Calculated properties

[r²SCAN] Sc-Mg-Au compound ScMg₈Au₆ (space group R3̄): bulk modulus = 76 GPa
[r²SCAN] europium silver phosphide (EuAgP) (space group P6₃/mmc): bulk modulus = 66 GPa
[r²SCAN+U] calcium bismuth iron oxide (Ca₂BiFeO₆) (space group C2/m): bulk modulus = 151 GPa
[r²SCAN] Sc-Pt-In compound Sc₅Pt₄In (space group P4/mmm): bulk modulus = 118 GPa